formula, symmetry, case, functional, result
NaLiIBr, P3m1, -, HSE, calculated least direct gap 5.03 eV; density 2.86 g/cm³; energy above competing phases 39 meV/atom
ZrHoSb, I4/mmm, (001) face, RPBE, adsorption energy of N by RPBE 0.30 eV